Hf2Zr2CN (space group Cmmm), Cl-on-N substitution (Cl(N)), 1 in 4; DFT (r2SCAN); energy of substitution 2.89 eV
VMn2As (space group Fm-3m), P substituting for As, 1 in 8; hybrid DFT (HSE06); energy of substitution -0.96 eV
CaMgCu (space group P21/c), In substituting for Mg, 1 in 8; DFT (r2SCAN); energy of substitution -0.80 eV
In2Al3P3Sb2 (space group R3m), Cd-on-In substitution (Cd(In)) (next to 1 P and 3 Sb), 1 in 8; hybrid DFT (HSE06) (remark: doubtful: it includes the strain energy of another functional's geometry); energy of substitution 0.10 eV
intermetallic Nb2ZnAl3 (space group P63/mmc), Li-on-Zn substitution (Li(Zn)), 1 in 6; PET-OMat-S (machine-learned potential); energy of substitution -0.09 eV
Ti3Te (titanium telluride) (space group P1), Cl-on-Te substitution (Cl(Te)), 1 in 8; DFT-PBEsol; energy of substitution 0.58 eV
TiWNi2Si2 (space group P21/m), Cu substituting for Ni (site 2 of 2), 1 in 8; DFT (r2SCAN); energy of substitution 0.94 eV
MgYCuP2 (magnesium yttrium copper phosphide) (space group P3m1), In-on-Mg substitution (In(Mg)), 1 in 9; DFT (LDA) (remark: doubtful: it includes the strain energy of another functional's geometry); energy of substitution 1.68 eV